Calculated properties

TM gives ordered Sn0.5Ge0.5(0001) (space group P63/mmc, hexagonal) (7.1 Å thick hydrogen-passivated film) a conduction band minimum below the vacuum level of 4.4 eV.

HSE03 predicts that B4P2AsSb(010) (space group Cm, monoclinic) (5.0 Å thick film) has a conduction band minimum below the vacuum level of 5.3 eV.

HSE06 predicts that AuNaC2(110) (space group P4/mmm, tetragonal) (7.9 Å thick film) has a conduction band minimum below the vacuum level of 3.6 eV.

HSEsol gives a (100) film of Tl2HSBr (about 12 Å thick (on the ordered crystal's own axes), with Cs for the outermost Tl) a conduction band minimum below the vacuum level of 2.0 eV.

r2SCAN+D3(BJ)-ATM predicts that double perovskite PtLa2MgO6(010) (8.5 Å thick film) has a conduction band minimum below the vacuum level of 4.6 eV.

LDA gives SnAgYTe3(110) (space group P21/m, monoclinic) (7.6 Å thick film) a conduction band minimum below the vacuum level of 4.3 eV.

WC predicts that PbCaBa(101) (space group P4/nmm, tetragonal) (4.4 Å thick film) has a conduction band minimum below the vacuum level of 2.3 eV.

GGA-PBEsol gives a (110)-oriented film of Ti2La2O7 (approximately 12 Å thick, indexed in the ordered unit cell, with S on the outermost O sites) a conduction band minimum below the vacuum level of 3.4 eV.